At the r²SCAN+rVV10 level, CaF2(111) on top of CaSO4(001) shows an interface separation energy of 0.56 J m-2, a shortest film–substrate distance of 2.23 Å and an interface dipole Δ of -0.59 eV.
At the a dielectric-dependent hybrid + spin-orbit coupling level, the junction between Pb0.5Ba0.5HfO3 and SrSnO3 on a (001) SrSnO3 substrate (remark: this method failed a lab check: barrier for electrons) shows a band offset CBM(SrSnO3) − CBM(Ba0.5Pb0.5HfO3) of -0.781 eV.
According to r²SCAN+rVV10 with HSE06 band edges, P4/nmm SnO(001) on C2/c PrNbO4(010) (remark: 4f levels left out) has a band offset VBM(SnO) − VBM(PrNbO4) of 3.39 eV and a band offset CBM(SnO) − CBM(PrNbO4) of -1.61 eV.
According to r²SCAN with HSE06 band edges, the largely disordered BaRe/amorphous HfO2 interface (remark: a learned potential made the glass; doubtful) has a barrier height ΦBp of 4.745 eV.
At the r²SCAN+rVV10 level, the Ru(0001)/NbC(110) (rock salt structure) interface shows a work of interfacial separation per unit area of 4.90 J m-2, a work of adhesion (lesser of the work of separation and twice the metal surface energy) of 4.90 J m-2, a θc of 59 deg and a metal–substrate distance of 2.00 Å.
According to a dielectric-dependent hybrid + spin-orbit coupling, the junction between SrTi0.75Zr0.25O3 and LaGa0.75Al0.25O3 on a (001) SrTi0.75Zr0.25O3 substrate (remark: this method failed a lab check: barrier for electrons) has a band offset CBM(LaAl0.25Ga0.75O3) − CBM(SrZr0.25Ti0.75O3) of 2.170 eV.
According to r²SCAN+rVV10 with HSE06 band edges, the AlInAs2(100) [zincblende (110)]/trigonal GeO2(10-11) interface has a band offset VBM(AlInAs2) − VBM(GeO2) of 3.60 eV and a band offset CBM(AlInAs2) − CBM(GeO2) of -0.43 eV.
According to r²SCAN, amorphous Ta0.8Tb0.2O2.3 on 4H-SiC (remark: a learned potential made the glass) has a gate insulator density ρ_ins of 7.186 g/cm3 and an insulator's high-frequency relative permittivity ε∞ of 3.852.
According to r²SCAN+rVV10, NbP(101) on top of As2Se3(010) (remark: this method failed a lab check: work of separation) has an interface separation energy of 1.95 J m-2.
According to r²SCAN+rVV10, Co2FeSi(110) on top of SrTiO3(110) (remark: this method failed a lab check: work of separation) has an interface separation energy of 1.36 J m-2.
At the r²SCAN level, Ni2Si on Si(110), with interfacial Au shows a γ_int of 0.93 J m-2.
According to r²SCAN, Ru3Bi on amorphous SiO2 (remark: a learned potential made the glass) has an effective work function of 4.026 eV, a work function of the separated electrode of 4.081 eV and an unrelaxed work of separation of 0.033 J m-2.
At the r²SCAN+rVV10 level, NbTe4(110) on top of Nb2O5(001) (remark: this method failed a lab check: work of separation) shows an interface separation energy of 0.22 J m-2.
At the r²SCAN+rVV10 level, the Ru(0001)/SiC(10−10) (4H structure) interface shows a metal–substrate distance of 1.72 Å.
At the r²SCAN+rVV10 level, ZrSeS on HfS2 shows a binding energy Eb of 13.57 meV/Å^2, a d_int of 3.326 Å and an interface dipole Δ of 0.007 eV.
According to r²SCAN+rVV10, cubic CdSe(110) on top of CuInTe2(110) has an interface separation work (W_sep) of 0.91 J m-2, a shortest cross-interface distance d_min of 2.40 Å and an interface dipole Δ of 0.15 eV.